Simulation summary

[PBEsol] NiK3O2 (P42/mnm, #136), ε_biax = -2% in the (110) plane (remark: doubtful: the average over energy may be far from the value at the Fermi level itself, and can even change the other way): density of states N(E) averaged over approximately EF ± 0.4 eV = 0.470 states/eV per atom
[PBEsol+DMFT] ZnCoBa2O2S2 (P3m1, #156), cell parameters taken from Sr2CoZnO2S2: long-time d-shell moment in the paramagnet (maximum over sites) = 2.792 Bohr magnetons, largest equal-time local magnetic moment of any d shell = 2.835 Bohr magnetons
[PBEsol] Fe5Pd2Pt2 (C2/m, #12): V/N = 13.1 Å^3/atom
[LDA] Ni2VZrSi4 (P4mm, #99) (remark: doubtful: it includes the strain energy of another functional's geometry): E_form = -0.62 eV atom⁻¹